Computed values

Task: estimate the r²SCAN shifted to the HSE06 gap result for Ca3YbN2I2 in P3m1.
Answer: calculated onset above band gap 0.04 eV, onset of direct absorption at 10 per μm 1.85 eV, direct absorption at 589 nm 12 per μm and efficiency of an ideal solar cell 0.5 μm thick by direct absorption 26.3 %

Task: estimate the r2SCAN result for RuPdGa2 in P4/mmm.
Answer: states at the Fermi level per eV per atom of its element (Ru 4d) 0.56, states at the Fermi level per eV per atom of its element (Pd 4d) 0.23, states at the Fermi level per eV per atom of its element (Ga 4s) 0.057 and states at the Fermi level per eV per atom of its element (Ga 4p) 0.17